{"formula": "PtRh₄Ti₅ (101)", "sg": "P4/mmm, no. 123", "case": "film thickness 8.6 Å", "xc": "DFT (PBEsol)", "calculated band gap [eV]": 0.0}